Computed values

the reaction Ru(Me-amd)* + O* → Ru(CH3NC(CH2)NCH3)* + OH* on Ru(10-11), Me-amd: N,N'-dimethylacetamidinate / harmonic transition-state theory on RPBE//rev-vdW-DF2 (remark: the barrier may be too low, as DFT didn't follow the whole path) / common logarithm of the rate constant of the forward reaction in s⁻¹ per site, at 200 °C and unit coverages 5.6 / common logarithm of the rate constant of the forward reaction in s⁻¹ per site, at 300 °C and unit coverages 6.9 / common logarithm of the rate constant of the forward reaction in s⁻¹ per site, at 400 °C and unit coverages 7.8 / log10 of the reverse rate coefficient in s⁻¹ per surface site at 300 °C, for unit coverages of the reacting species 8.8